Simulation summary

1. protolytic elimination of CH<sub>4</sub> from Si(CH<sub>3</sub>)<sub>2</sub>(NH<sub>2</sub>)<sub>2</sub> + NH<sub>3</sub> to form Si(CH<sub>3</sub>)(NH<sub>2</sub>)<sub>3</sub> in the gas phase: ωB97M-V//ωB97X-D3(BJ) (remark: this method missed its lab check on activation energies) activation enthalpy at 298 K (from separated reactants, singlet path) 172.6 kJ/mol
2. gas-phase ligand exchange between SnCl<sub>4</sub> and Ga(CH<sub>3</sub>)<sub>3</sub> to form Sn(CH<sub>3</sub>)Cl<sub>3</sub> and Ga(CH<sub>3</sub>)<sub>2</sub>Cl: PW6B95-D3(BJ)//ωB97X-D3(BJ) (remark: not checked against measurements) activation enthalpy at 298 K (from separated reactants, singlet path) 11.8 kJ/mol
3. gas-phase protolysis Mo((CH3)3CN)2Cl2 + HCOOH → Mo((CH3)3CN)2(HCOO)Cl + HCl: PBE0-D3(BJ)//ωB97X-D3(BJ) (remark: the same calculation in ωB97M-V missed its lab check on activation energies; the saddle lies below the separated products; a lower saddle may exist) activation enthalpy at 298 K (from separated reactants, singlet path) 20.6 kJ/mol
4. the gas-phase oxidative addition Ir(CH2CHCH2)(CO)2 + CH4 → IrH(CH2CHCH2)(CH3)(CO)2: r2SCAN-D4//ωB97X-D3(BJ) (remark: the same calculation in ωB97M-V missed its lab check on activation energies) activation enthalpy at 298 K (from separated reactants, singlet path) 125.9 kJ/mol
5. gas-phase reaction MoCp2 + Si(OH)2(OSiH3)2 → MoH(OSi(OH)(OSiH3)2)Cp2, second reactant: a molecular model of a geminal silanol; surface modeled: silica: r2SCAN-D4//ωB97X-D3(BJ) (remark: not checked against measurements) activation enthalpy at 298 K (from separated reactants, singlet path) 4.8 kJ/mol
6. gas-phase ligand exchange InCl3 + Si(CH3)3(N(CH3)2) → In(N(CH3)2)Cl2 + SiCl(CH3)3: ωB97M-V//ωB97X-D3(BJ) (remark: not checked against measurements; the saddle lies below the separated products) activation enthalpy at 298 K (from separated reactants, singlet path) 22.6 kJ/mol
7. gas-phase oxidative addition Ru(acac)2(CO) + CH3CH2I → Ru(C2H5)(acac)2I(CO), acac: acetylacetonate: r2SCAN-D4//ωB97X-D3(BJ) (remark: the same calculation in ωB97M-V missed its lab check on activation energies; part of the path wasn't followed, so the barrier may be higher; backside and radical paths weren't searched) activation enthalpy at 298 K (from separated reactants, singlet path) 59.8 kJ/mol
8. gas-phase abstraction from Nb(CH<sub>3</sub>)<sub>3</sub>Cl<sub>2</sub> by atomic hydrogen to form Nb(CH<sub>2</sub>)(CH<sub>3</sub>)<sub>2</sub>Cl<sub>2</sub> and H<sub>2</sub>: PBE0-D3(BJ)//ωB97X-D3(BJ) (remark: the same calculation in ωB97M-V missed its lab check on activation energies) activation enthalpy at 298 K (from separated reactants, doublet path) 10.1 kJ/mol
9. protolytic elimination of HCl from WO<sub>2</sub>(CH<sub>3</sub>O)Cl + CH<sub>3</sub>OH to form WO<sub>2</sub>(CH<sub>3</sub>O)<sub>2</sub> in the gas phase: PBE0-D3(BJ)//ωB97X-D3(BJ) (remark: the same calculation in ωB97M-V missed its lab check on activation energies) activation enthalpy at 298 K (from separated reactants, singlet path) 15.0 kJ/mol
10. protonolysis reaction NbCl<sub>5</sub> + CH<sub>3</sub>C(O)OH → Nb(CH<sub>3</sub>C(O)O)Cl<sub>4</sub> + HCl in the gas phase: r2SCAN-D4//ωB97X-D3(BJ) (remark: the same calculation in ωB97M-V missed its lab check on activation energies) activation enthalpy at 298 K (from separated reactants, singlet path) -3.5 kJ/mol
11. the gas-phase abstraction Rh(MeCp)(chd) + CH3 → Rh(cyclo[C(CH2)CHCHCHCH])(chd) + CH4, chd: 1,3-cyclohexadiene: ωB97M-V//ωB97X-D3(BJ) (remark: this method missed its lab check on activation energies) activation enthalpy at 298 K (from separated reactants, doublet path) 44.4 kJ/mol
12. gas-phase abstraction Al(CH3CH(CH3)O)(CH3)2 + Cl → Al(CH3CH(CH3)O)(CH2)(CH3) + HCl: PBE0-D3(BJ)//ωB97X-D3(BJ) (remark: the same calculation in ωB97M-V missed its lab check on activation energies; the saddle lies below the separated products) activation enthalpy at 298 K (from separated reactants, doublet path) -48.0 kJ/mol